Computed values

At the r2SCAN level, the (010) surface of orthorhombic Ca3Mg2In3 [Immm] (t_film = 4.9 Å) shows a mean distance to the closest neighbouring atom of 3.062 Å, a vertical distance between the film's topmost and bottommost nuclei of 4.140 Å and a closest atom–atom distance of 2.913 Å.
At the PBEsol level, the (010) surface of orthorhombic V2Rh3 [Immm] (t_film = 7.1 Å) shows a mean distance to the closest neighbouring atom of 2.438 Å and a vertical distance between the film's topmost and bottommost nuclei of 5.496 Å.
According to PBEsol, a (110) thin film of LaPt (roughly 13 Å in thickness, outermost La sites occupied by Sm) has a mean distance to the closest neighbouring atom of 2.878 Å, a z_max − z_min of the atomic positions of 10.37 Å and a nearest-neighbour distance from a substitution site to the rest of the slab of 2.862 Å.
According to PBEsol, the (11-20) surface of rhombohedral silver monochloride [R3m] (t_film = 4.2 Å) has a mean distance to the closest neighbouring atom of 2.436 Å, a vertical distance between the film's topmost and bottommost nuclei of 2.926 Å and a closest atom–atom distance of 2.418 Å.
According to r2SCAN, the (110) surface of tetragonal Fe2Al [I4/mmm] (t_film = 10.1 Å) has a mean distance to the closest neighbouring atom of 2.472 Å, a vertical distance between the film's topmost and bottommost nuclei of 8.753 Å and a closest atom–atom distance of 2.424 Å.
At the r2SCAN level, the (10-10) surface of rhombohedral Sc4Ni2ZnGa [R-3m] (t_film = 6.6 Å) shows a mean distance to the closest neighbouring atom of 2.636 Å, a vertical distance between the film's topmost and bottommost nuclei of 5.469 Å and a closest atom–atom distance of 2.346 Å.
At the r2SCAN level, the (11-20) surface of rhombohedral BaNiGe2 [R-3m] (t_film = 4.1 Å) shows a mean distance to the closest neighbouring atom of 2.619 Å, a vertical distance between the film's topmost and bottommost nuclei of 2.513 Å and a closest atom–atom distance of 2.346 Å.
At the r2SCAN level, the (001) surface of orthorhombic Pd2SnP [Pnma] (t_film = 13.6 Å) shows a mean distance to the closest neighbouring atom of 2.449 Å, a vertical distance between the film's topmost and bottommost nuclei of 13.11 Å and a closest atom–atom distance of 2.280 Å.
According to r2SCAN, the (010) surface of orthorhombic W2Si [Fddd] (t_film = 8.4 Å) has a mean distance to the closest neighbouring atom of 2.501 Å, a vertical distance between the film's topmost and bottommost nuclei of 7.038 Å and a closest atom–atom distance of 2.465 Å.
According to r2SCAN, the (100) surface of orthorhombic PbSn2Te3 [Immm] (t_film = 11.2 Å) has a mean distance to the closest neighbouring atom of 3.092 Å, a vertical distance between the film's topmost and bottommost nuclei of 9.050 Å and a closest atom–atom distance of 3.034 Å.
According to r2SCAN, the (100) surface of monoclinic IrNi3B2 [C2/m] (t_film = 11.3 Å) has a mean distance to the closest neighbouring atom of 2.083 Å, a vertical distance between the film's topmost and bottommost nuclei of 9.881 Å and a closest atom–atom distance of 2.044 Å.
According to r2SCAN, the (10-10) surface of hexagonal Hf3Zr3GaSb2 [P-62m] (t_film = 19.5 Å) has a mean distance to the closest neighbouring atom of 2.833 Å, a vertical distance between the film's topmost and bottommost nuclei of 17.80 Å and a closest atom–atom distance of 2.675 Å.
At the r2SCAN level, the (110) surface of tetragonal Ta3W4Mo [P4/mmm] (t_film = 6.8 Å) shows a mean distance to the closest neighbouring atom of 2.723 Å, a vertical distance between the film's topmost and bottommost nuclei of 4.517 Å and a closest atom–atom distance of 2.661 Å.
At the PBEsol level, the (010) surface of orthorhombic EuIrSn2 [Cmcm] (t_film = 16.5 Å) shows a mean distance to the closest neighbouring atom of 2.810 Å, a vertical distance between the film's topmost and bottommost nuclei of 14.54 Å and a closest atom–atom distance of 2.706 Å.
According to r2SCAN, the (11-20) surface of trigonal Ag2Al7 [P-31m] (t_film = 7.6 Å) has a mean distance to the closest neighbouring atom of 2.684 Å, a vertical distance between the film's topmost and bottommost nuclei of 6.253 Å and a closest atom–atom distance of 2.645 Å.
At the PBEsol level, a (110) thin film of Ni3InAl2 (about 8 Å thick, orientation given in the ordered crystal's axes, with magnesium in place of the outermost aluminum) shows a mean distance to the closest neighbouring atom of 2.453 Å, a z_max − z_min of the atomic positions of 6.884 Å and a nearest-neighbour distance from a substitution site to the rest of the slab of 2.568 Å.